WRe3P6Sb2 (space group Cm, #8) by r²SCAN -> average nearest-neighbor distance at the 7-coordinate Re site 2.574 angstrom